Formula & Space group & experimental value & Method & Result \\
\hline
Sr2InF7 & Pnma & - & r2SCAN meta-GGA & density 5.01 g/cm³; cohesive energy 4.87 eV/atom \\
tungsten manganese silicide W$_4$MnSi$_2$ & I4/mcm & - & r2SCAN meta-GGA & density 14.28 g/cm³; energy above competing phases 185 meV/atom; cohesive energy 6.34 eV/atom; states at Fermi level 0.49 per eV per atom \\
SnCoNiCuS$_4$ & I-4 & - & r²SCAN+rVV10 & density 4.71 g/cm³; energy above competing phases 78 meV/atom; cohesive energy 4.15 eV/atom \\
TiSr$_2$SiO$_6$ & P2$_1$2$_1$2$_1$ & - & r2SCAN meta-GGA & density 4.27 g/cm³; energy above competing phases 47 meV/atom; cohesive energy 6.31 eV/atom \\
molybdenum nickel phosphide Mo$_5$NiP$_2$ & Fmmm & - & r²SCAN+rVV10 & density 9.13 g/cm³; energy above competing phases 139 meV/atom; cohesive energy 5.52 eV/atom; states at Fermi level 0.60 per eV per atom \\
ordered Sc$_{0.5}$In$_{0.5}$N & I4$_1$/amd & - & r2SCAN meta-GGA & density 6.48 g/cm³; energy above competing phases 134 meV/atom; cohesive energy 5.01 eV/atom \\
rubidium nitride RbN & C2/m & - & r2SCAN meta-GGA & density 3.24 g/cm³; energy above competing phases 79 meV/atom; cohesive energy 2.83 eV/atom \\
VN$_2$O$_7$ & P2$_1$/c & - & r²SCAN+U+rVV10 & density 2.45 g/cm³; energy above competing phases 20 meV/atom \\
erbium manganese ruthenium boride ErMnRu$_2$B$_4$ & P-6m2 & - & r2SCAN meta-GGA & density 8.51 g/cm³; energy above competing phases 274 meV/atom; states at Fermi level 0.50 per eV per atom \\
lithium gallium lead arsenide LiGa$_4$PbAs$_3$ & P-43m & - & r2SCAN meta-GGA & density 5.69 g/cm³; energy above competing phases 192 meV/atom; cohesive energy 2.92 eV/atom; states at Fermi level 0.02 per eV per atom \\
thallium mercury telluride Tl$_2$Hg$_2$Te$_3$ & R-3m & - & r2SCAN meta-GGA & density 8.10 g/cm³; energy above competing phases 52 meV/atom; cohesive energy 1.92 eV/atom; states at Fermi level 0.09 per eV per atom \\
manganese silicide Mn$_4$Si$_3$ & P2/m & - & r2SCAN meta-GGA & density 5.82 g/cm³; energy above competing phases 21 meV/atom; cohesive energy 4.18 eV/atom; states at Fermi level 0.38 per eV per atom \\
Sc$_2$Te$_2$Se & P3$_1$12 & - & r²SCAN+rVV10 & density 5.10 g/cm³; energy above competing phases 18 meV/atom; cohesive energy 4.83 eV/atom \\
Sn$_2$ZnSiO$_5$ & P2$_1$ & - & r²SCAN+rVV10 & density 5.06 g/cm³; energy above competing phases 60 meV/atom; cohesive energy 5.07 eV/atom \\
Fe3Ru3Ag & Pmm2 & - & r2SCAN meta-GGA & density 10.26 g/cm³; energy above competing phases 48 meV/atom; cohesive energy 5.06 eV/atom; states at Fermi level 0.69 per eV per atom \\
NaSrCd$_2$GeBi & P-3m1 & - & r²SCAN+rVV10 & density 6.50 g/cm³; energy above competing phases 36 meV/atom; cohesive energy 2.51 eV/atom; states at Fermi level 0.05 per eV per atom \\
barium gallium oxide Ba$_2$GaO$_3$ & P-1 & - & r2SCAN meta-GGA & density 5.74 g/cm³; energy above competing phases 14 meV/atom; cohesive energy 5.11 eV/atom \\
Mn$_3$Li$_8$Si$_4$O$_{15}$ & Cm & - & r²SCAN+U & density 3.00 g/cm³; energy above competing phases 54 meV/atom \\
KMnO4 & Pnna & KMnO4 (Pnma): cohesive energy = 2203.8 kJ/mol (298 K); KMnO4 (orthorhombic, Pnma): density = 2703 kg/m³ (298 K) & r2SCAN meta-GGA & density 2.60 g/cm³; energy above competing phases 41 meV/atom; cohesive energy 4.12 eV/atom \\
orthorhombic TiGdO$_3$ & - & - & r²SCAN+U & density 7.09 g/cm³; energy above competing phases -60 meV/atom \\
manganese chromium nitride MnCrN$_2$ & P4/mmm & - & r2SCAN meta-GGA & density 6.19 g/cm³; cohesive energy 4.80 eV/atom; states at Fermi level 0.165 per eV per atom \\
intermetallic Co$_2$Be & I4/mcm & - & DFT (PBEsol) & density 7.66 g/cm³; energy above competing phases 81 meV/atom; states at Fermi level 1.00 per eV per atom \\
bismuth iridium oxide Bi$_2$IrO$_5$ & P2/c & - & r²SCAN+rVV10 & density 9.65 g/cm³; energy above competing phases 168 meV/atom; cohesive energy 4.42 eV/atom \\
cesium europium chloride Cs$_3$Eu$_2$Cl$_9$ & P-3m1 & - & r²SCAN+rVV10 & density 3.73 g/cm³; energy above competing phases 33 meV/atom; cohesive energy 3.73 eV/atom \\